Computed values

crystal & space group & theory & theoretical bandgap energy [eV] \\
\hline
TiGeSiO6 & P2 & mBJ & 5.1 \\